{"formula": "a-InGaZnO (In:Ga:Zn = 1:2:1)", "case": "In atom (neighbours O at 2.10, 2.12, 2.15, 2.17, 2.20 and 2.37 Å; nearest metal Zn at 2.89 Å; 5.36 Å from the defect) at an O vacancy holding one H (charge 0; as H on metal; the missing O was bonded to 2 In and 1 Ga; nearest metals Zn at 1.7 Å, Ga at 1.9 Å, In at 2.4 Å, In at 2.5 Å and In at 3.8 Å)", "xc": "LAK on r2SCAN geometries", "remark": "not checked against measurements; a learned potential made the glass; it may ionize in a larger cell; the isotropic part lacks core polarization; this form is never the stable one in HSE06", "¹¹⁵In hyperfine tensor average (A_xx + A_yy + A_zz)/3 [MHz]": 164, "weakest principal hyperfine coupling to the indium-115 nucleus [MHz]": 159, "principal ¹¹⁵In hyperfine coupling constant of intermediate magnitude [MHz]": 160, "largest-magnitude principal value of the ¹¹⁵In hyperfine tensor [MHz]": 173}
{"formula": "amorphous indium zinc oxide with an atomic In:Zn ratio of 5:1", "case": "In atom (neighbours O at 2.04, 2.06 and 2.07 Å; nearest metal Zn at 3.09 Å; 1.73 Å from the defect) with the most spin in its sphere at an O vacancy (charge +1; the missing O was bonded to 1 In and 2 Zn; nearest metals In at 1.7 Å, Zn at 2.1 Å, Zn at 2.7 Å, In at 3.6 Å and In at 3.6 Å)", "xc": "HSE06 on r2SCAN geometries", "remark": "not checked against measurements; a learned potential made the glass; this method's Ga and In couplings were 30 to 70% too small in two measured radicals; the isotropic part lacks core polarization; this form is never the stable one in HSE06", "¹¹⁵In hyperfine tensor average (A_xx + A_yy + A_zz)/3 [MHz]": 3637, "weakest principal hyperfine coupling to the indium-115 nucleus [MHz]": 3522, "principal ¹¹⁵In hyperfine coupling constant of intermediate magnitude [MHz]": 3524, "largest-magnitude principal value of the ¹¹⁵In hyperfine tensor [MHz]": 3864}
{"formula": "amorphous In-Zn oxide (In:Zn = 1:2)", "case": "In atom (neighbours O at 2.08, 2.10, 2.14, 2.20 and 2.25 Å; nearest metal Zn at 3.11 Å; 5.16 Å from the defect) at an O vacancy (charge +1; the missing O was bonded to 2 In and 2 Zn; nearest metals In at 1.7 Å, Zn at 2.2 Å, Zn at 2.5 Å, In at 2.6 Å and Zn at 2.9 Å)", "xc": "r²SCAN", "remark": "not checked against measurements; a learned potential made the glass; it may ionize in a larger cell; this method's Ga and In couplings were 30 to 70% too small in two measured radicals; the isotropic part lacks core polarization; this form is never the stable one in HSE06", "¹¹⁵In hyperfine tensor average (A_xx + A_yy + A_zz)/3 [MHz]": 30.2, "weakest principal hyperfine coupling to the indium-115 nucleus [MHz]": 29.8, "principal ¹¹⁵In hyperfine coupling constant of intermediate magnitude [MHz]": 30.0, "largest-magnitude principal value of the ¹¹⁵In hyperfine tensor [MHz]": 31.0}
{"formula": "a-InGaZnO (In:Ga:Zn = 3:2:1)", "case": "In atom (neighbours O at 2.08, 2.12, 2.13 and 2.22 Å; nearest metal Ga at 2.95 Å; 5.17 Å from the defect) at an O vacancy (charge +1; the missing O was bonded to 1 In, 1 Ga and 1 Zn; nearest metals Zn at 2.1 Å, In at 2.4 Å, Ga at 2.4 Å, Ga at 2.6 Å and Zn at 3.2 Å)", "xc": "HSE06 on r2SCAN geometries", "remark": "not checked against measurements; a learned potential made the glass; this method's Ga and In couplings were 30 to 70% too small in two measured radicals; the isotropic part lacks core polarization; this form is never the stable one in HSE06", "¹¹⁵In hyperfine tensor average (A_xx + A_yy + A_zz)/3 [MHz]": 1291, "weakest principal hyperfine coupling to the indium-115 nucleus [MHz]": 1229, "principal ¹¹⁵In hyperfine coupling constant of intermediate magnitude [MHz]": 1231, "largest-magnitude principal value of the ¹¹⁵In hyperfine tensor [MHz]": 1414}
{"formula": "amorphous indium zinc oxide with an atomic In:Zn ratio of 1:1", "case": "In atom (neighbours O at 2.07, 2.16, 2.20, 2.24, 2.24 and 2.49 Å; nearest metal Zn at 2.89 Å; 3.56 Å from the defect) at interstitial H (charge 0; as H on metal; nearest metals Zn at 1.8 Å, Zn at 1.8 Å, In at 3.6 Å, In at 3.6 Å and Zn at 3.6 Å)", "xc": "HSE06 on r2SCAN geometries", "remark": "a learned potential made the glass; this method's Ga and In couplings were 30 to 70% too small in two measured radicals; the isotropic part lacks core polarization; this form is never the stable one in HSE06", "¹¹⁵In hyperfine tensor average (A_xx + A_yy + A_zz)/3 [MHz]": -23.8, "weakest principal hyperfine coupling to the indium-115 nucleus [MHz]": -23.5, "principal ¹¹⁵In hyperfine coupling constant of intermediate magnitude [MHz]": -23.8, "largest-magnitude principal value of the ¹¹⁵In hyperfine tensor [MHz]": -24.1}
{"formula": "amorphous indium gallium oxide with an atomic In:Ga ratio of 1:2", "case": "In atom (neighbours O at 2.07, 2.09, 2.11, 2.18 and 2.25 Å; nearest metal Ga at 3.08 Å; 4.05 Å from the defect) at an O vacancy (charge +1; the missing O was bonded to 1 In and 3 Ga; nearest metals In at 2.0 Å, Ga at 2.1 Å, Ga at 2.2 Å, Ga at 2.4 Å and Ga at 3.1 Å)", "xc": "LAK on r2SCAN geometries", "remark": "not checked against measurements; a learned potential made the glass; the isotropic part lacks core polarization; this form is never the stable one in HSE06", "¹¹⁵In hyperfine tensor average (A_xx + A_yy + A_zz)/3 [MHz]": 59.9, "weakest principal hyperfine coupling to the indium-115 nucleus [MHz]": 59.2, "principal ¹¹⁵In hyperfine coupling constant of intermediate magnitude [MHz]": 59.4, "largest-magnitude principal value of the ¹¹⁵In hyperfine tensor [MHz]": 61.1}
{"formula": "amorphous indium gallium oxide with an atomic In:Ga ratio of 1:5", "case": "In atom (neighbours O at 2.06, 2.09, 2.14, 2.19, 2.34 and 2.45 Å; nearest metal Ga at 3.17 Å; 5.13 Å from the defect) at an O vacancy (charge +1; the missing O was bonded to 3 Ga; nearest metals Ga at 1.7 Å, Ga at 1.9 Å, Ga at 2.2 Å, Ga at 3.4 Å and Ga at 3.5 Å)", "xc": "r²SCAN", "remark": "not checked against measurements; a learned potential made the glass; this method's Ga and In couplings were 30 to 70% too small in two measured radicals; the isotropic part lacks core polarization; this form is never the stable one in HSE06", "¹¹⁵In hyperfine tensor average (A_xx + A_yy + A_zz)/3 [MHz]": 83.9, "weakest principal hyperfine coupling to the indium-115 nucleus [MHz]": 82.4, "principal ¹¹⁵In hyperfine coupling constant of intermediate magnitude [MHz]": 82.5, "largest-magnitude principal value of the ¹¹⁵In hyperfine tensor [MHz]": 86.8}
{"formula": "a-InGaZnO4 (low density, 4.75 g/cc)", "case": "In atom (neighbours O at 2.09, 2.10, 2.15, 2.19 and 2.23 Å; nearest metal Ga at 2.99 Å; 4.68 Å from the defect) at an O vacancy holding one H (charge 0; as H on metal; the missing O was bonded to 1 In, 1 Ga and 1 Zn; nearest metals Zn at 1.7 Å, Ga at 1.9 Å, In at 2.8 Å, Ga at 3.2 Å and Zn at 3.7 Å)", "xc": "LAK on r2SCAN geometries", "remark": "not checked against measurements; a learned potential made the glass; it may ionize in a larger cell; the isotropic part lacks core polarization; this form is never the stable one in HSE06", "¹¹⁵In hyperfine tensor average (A_xx + A_yy + A_zz)/3 [MHz]": 198, "weakest principal hyperfine coupling to the indium-115 nucleus [MHz]": 197, "principal ¹¹⁵In hyperfine coupling constant of intermediate magnitude [MHz]": 198, "largest-magnitude principal value of the ¹¹⁵In hyperfine tensor [MHz]": 200}